Q: What does r²SCAN give for trigonal ScAgS$_2$ (space group #156)?
A: The heat of formation is -1.42 eV/atom.

Q: What does r²SCAN give for monoclinic Sc$_6$Ge$_2$AsS$_3$ (space group #12)?
A: The heat of formation is -1.65 eV/atom.

Q: What does r2SCAN+rVV10 give for monoclinic MgTlNaI$_4$ (space group #11)?
A: The heat of formation is -1.09 eV/atom.

Q: What does r2SCAN+rVV10 give for cubic AgLiPo (space group #216)?
A: The heat of formation is -0.42 eV/atom.